First-principles data

formula & space group & system & functional & remark & result \\
\hline
Cu2SiS2Te & Imm2, #44 & 8 GPa & r²SCAN & - & longest distance from S to its first shell of neighbours 2.233 Å; change in volume -8.274 % \\
ordered Mg0.4Zn0.6O & I-4m2, #119 & (001) biaxial strain, ε = -1% & r²SCAN & - & energy relative to the unstrained cell 0.963 meV/atom; mean in-plane stress, positive in tension -1.218 GPa \\
HfNi5 & Cmmm, #65 & - & r²SCAN & - & density of states within about 0.2 eV of the Fermi level 0.996 states/eV per atom \\
MoZrCrRu & P4mm & - & WC & - & volume 15.3 Å³ per atom \\
CaMgAl & Imma & - & PBEsol & without LO-TO splitting & top optical phonon 336 cm⁻¹ \\
PtGaAl2 & Cmcm, #63 & - & PBEsol & - & lowest optical phonon at the zone centre (negative if imaginary) 71.60 cm⁻¹; electron-phonon coupling constant λ 0.402; electrons' mean free path at 300 K 9.352 nm \\
NbNi2Zn & P4/mmm, #123 & - & LDA (VWN) & - & density of states within about 0.2 eV of the Fermi level 0.578 states/eV per atom; mean Fermi velocity 4.155 10⁵ m/s \\
ordered Sn0.1Si0.3Ge0.6 & Cm, #8 & sheared by +3.38% between the [010] and [100] axes & HSE06 & - & lowest optical phonon at the zone centre (negative if imaginary) 71.56 cm⁻¹ \\
ordered ZnGe0.5Si0.5As2 & I-42m, #121 & - & PBEsol & without LO-TO splitting & top optical phonon 393 cm⁻¹ \\
PtAu2 & P-3m1 & - & PBEsol & - & density of states within about 0.4 eV of the Fermi level 0.428 states/eV per atom; highest zone-centre vibration of the computed cell 172.4 cm⁻¹ \\
BeHgCdSe3 & Imm2, #44 & - & r²SCAN & - & density 6.267 g/cm³; mean distance to the nearest neighbour 2.474 Å; lattice constant a 4.030 Å; lattice constant b 4.045 Å; lattice constant c 18.17 Å; mean distance from the Se site to its 4 nearest neighbours 2.533 Å \\
HfMoS3Te & P3m1 & at 3 GPa & HSE06+D3(BJ) & - & volume 18.7 Å³ per atom \\